DFT results

Within r2SCAN meta-GGA, Al4ZrC4 (P-3m1) (+2% uniaxial strain along [1-100], other dimensions held) is found to have a mean distance to the closest neighbouring atom of 2.049 Å, a smallest first-neighbour distance of aluminum of 1.920 Å and a longest Al–neighbour distance in the first coordination sphere of 2.217 Å. Within r2SCAN meta-GGA, ZrSn2PtSe8 (C2/m) (on the lattice of ZrSn2PtS8) is found to have a mean distance to the closest neighbouring atom of 2.566 Å and an average nearest-neighbor distance at the 3-coordinate Se site of 2.626 Å. Ag3Zn (Pm-3m) was studied in TPSS (remark: doubtful), where its D(E) averaged from about 0.2 eV below to about 0.2 eV above E_F equals 0.265 states/eV per atom and its average v_F equals 11.91 10⁵ m/s. Ge2Sn3SiN8 (Pm) was studied in r2SCAN meta-GGA, where its cell volume per atom equals 14.1 A^3/atom.